First-principles data

Compound	Case	Theory	Remark	Result
aqueous species MoCl(OH)(H2O)4⁺	octahedral coordination, spin quartet	ωB97M-V/SMD//B3LYP-D4 with no outer waters	-	q_IAO(Mo) 1.41 e; chlorine ligand partial charge from intrinsic atomic orbital analysis -0.60 e; IAO charge on the hydroxide ligand -0.56 e; mean IAO charge of the aqua ligands 0.19 e; max q_IAO(H) 0.444 e; unpaired spin population on the Mo atom 2.81
amorphous Si3N4 surface with 4.3 NH2 nm⁻² and 4.3 NH nm⁻²	reaction N-H* + MoCp2H2 → N-MoH2(C5H5)* + CpH (MoCp2H2 = bis(cyclopentadienyl)dihydridomolybdenum), 1.16 nm² supercell, gas pressure 10 Pa	transition-state theory on HSE06-D3(BJ)//r2SCAN+rVV10	r2SCAN+rVV10 missed its lab check on sticking probabilities; its edge-sharing tetrahedra may be unusually reactive; one patch of a glass that a learned potential made; the slab has a lower form	log10(r_net / s⁻¹) per site at 150 °C, competing reactions neglected -17.9; log10(r_net / s⁻¹) per site at 250 °C, competing reactions neglected -14.8; log10(r_net / s⁻¹) per site at 350 °C, competing reactions neglected -12.6; log10(r_net / s⁻¹) per site at 450 °C, competing reactions neglected -11.1